Computed values

| formula | symmetry | theory | result |
|---|---|---|---|
| RbCu3S2 | C2/m | r²SCAN | elastic stiffness C11 107 GPa; elastic stiffness C12 27.0 GPa; elastic stiffness C13 28.7 GPa; elastic stiffness C22 97.4 GPa; elastic stiffness C23 29.0 GPa; elastic stiffness C33 72.1 GPa |
| LuMo6Se8 Chevrel phase | - | r²SCAN | elastic stiffness C15 4.6 GPa |
| CuPtTe4 | #10 | r2SCAN+rVV10 | elastic stiffness C11 71.7 GPa; elastic stiffness C12 42.2 GPa; elastic stiffness C13 22.6 GPa; elastic stiffness C22 138 GPa; elastic stiffness C23 33.1 GPa; elastic stiffness C33 95.8 GPa |
| Sr2Al2SiO7 | #4 | r²SCAN | elastic stiffness C11 162 GPa; elastic stiffness C12 61.7 GPa; elastic stiffness C13 60.7 GPa; elastic stiffness C22 200 GPa; elastic stiffness C23 77.0 GPa; elastic stiffness C33 198 GPa |
| La2Au4ZnSn | P-3m1 | r²SCAN | elastic stiffness C11 115 GPa; elastic stiffness C12 83.4 GPa; elastic stiffness C13 70.9 GPa; elastic stiffness C33 104 GPa; elastic stiffness C44 23.2 GPa; elastic stiffness C14 -2.6 GPa |
| Tl2Te3 | #15 | r2SCAN+rVV10 | elastic stiffness C11 39.1 GPa; elastic stiffness C12 17.4 GPa; elastic stiffness C13 20.0 GPa; elastic stiffness C22 53.5 GPa; elastic stiffness C23 16.9 GPa; elastic stiffness C33 34.6 GPa |
| FeAlTeO6 | P-31c | r2SCAN+U | elastic stiffness C11 378 GPa; elastic stiffness C12 147 GPa; elastic stiffness C13 113 GPa; elastic stiffness C33 266 GPa; elastic stiffness C44 107 GPa; elastic stiffness C15 -3.3 GPa |
| K2CuF4 | #64 | r²SCAN | elastic stiffness C44 29.2 GPa; elastic stiffness C55 15.3 GPa; elastic stiffness C66 15.3 GPa |
| Bi3GeS6 | #36 | r2SCAN+rVV10 | elastic stiffness C11 75.6 GPa; elastic stiffness C12 44.8 GPa; elastic stiffness C13 49.0 GPa; elastic stiffness C22 74.6 GPa; elastic stiffness C23 36.8 GPa; elastic stiffness C33 68.9 GPa |
| ordered Hf0.25Ti0.75N | #65 | r²SCAN | elastic stiffness C11 531 GPa; elastic stiffness C12 130 GPa; elastic stiffness C13 194 GPa; elastic stiffness C22 601 GPa; elastic stiffness C23 133 GPa; elastic stiffness C33 524 GPa |
| Fe3Rh4Cu | #166 | r²SCAN | elastic stiffness C11 364 GPa; elastic stiffness C12 155 GPa; elastic stiffness C13 132 GPa; elastic stiffness C33 382 GPa; elastic stiffness C44 80.3 GPa; elastic stiffness C14 -32.7 GPa |
| Tl2UF6 | #71 | r2SCAN+U | elastic stiffness C44 6.0 GPa; elastic stiffness C55 2.3 GPa; elastic stiffness C66 19.3 GPa |
| C10H14O5 | #2 | r2SCAN+rVV10 | elastic stiffness C44 6.3 GPa; elastic stiffness C55 7.6 GPa; elastic stiffness C66 6.7 GPa; elastic stiffness C14 -1.3 GPa; elastic stiffness C15 5.2 GPa; elastic stiffness C16 -3.9 GPa |
| B1 ScN | - | r²SCAN | elastic stiffness C11 417 GPa; elastic stiffness C12 111 GPa; elastic stiffness C44 180 GPa |
| Mg8RhGe2 | #12 | r²SCAN | elastic stiffness C44 44.1 GPa; elastic stiffness C55 18.3 GPa; elastic stiffness C66 25.0 GPa; elastic stiffness C15 -8.7 GPa; elastic stiffness C25 1.3 GPa; elastic stiffness C35 9.7 GPa |
| Ni2NbIn | #225 | r²SCAN | elastic stiffness C11 225 GPa; elastic stiffness C12 162 GPa; elastic stiffness C44 87.0 GPa |
| Sc6P5S | C2/m | r²SCAN | elastic stiffness C11 198 GPa; elastic stiffness C12 50.7 GPa; elastic stiffness C13 62.2 GPa; elastic stiffness C22 198 GPa; elastic stiffness C23 62.4 GPa; elastic stiffness C33 186 GPa |
| MgGe2Te3 | #71 | r2SCAN+rVV10 | elastic stiffness C11 105 GPa; elastic stiffness C12 9.3 GPa; elastic stiffness C13 49.3 GPa; elastic stiffness C22 141 GPa; elastic stiffness C23 10.6 GPa; elastic stiffness C33 100 GPa |
| Rb2Li2SiO4 | #2 | r²SCAN | elastic stiffness C11 121 GPa; elastic stiffness C12 19.8 GPa; elastic stiffness C13 37.7 GPa; elastic stiffness C22 106 GPa; elastic stiffness C23 37.5 GPa; elastic stiffness C33 61.7 GPa |
| Mg2Ga5 | #12 | r²SCAN | elastic stiffness C11 79.3 GPa; elastic stiffness C12 49.4 GPa; elastic stiffness C13 45.9 GPa; elastic stiffness C22 72.3 GPa; elastic stiffness C23 52.1 GPa; elastic stiffness C33 69.5 GPa |
| SiPN3 | #4 | r²SCAN | elastic stiffness C46 -6.1 GPa |
| Sr2(SeO4)F2 | #15 | r²SCAN | elastic stiffness C44 39.7 GPa; elastic stiffness C55 23.3 GPa; elastic stiffness C66 26.1 GPa; elastic stiffness C15 -17.7 GPa; elastic stiffness C25 10.6 GPa; elastic stiffness C35 11.6 GPa |
| ScS | #194 | r²SCAN | elastic stiffness C11 171 GPa; elastic stiffness C12 70.1 GPa; elastic stiffness C13 73.4 GPa; elastic stiffness C33 194 GPa; elastic stiffness C44 89.9 GPa |
| MgNb2O6 | #12 | r²SCAN | elastic stiffness C11 197 GPa; elastic stiffness C12 79.9 GPa; elastic stiffness C13 80.0 GPa; elastic stiffness C22 260 GPa; elastic stiffness C23 65.4 GPa; elastic stiffness C33 154 GPa |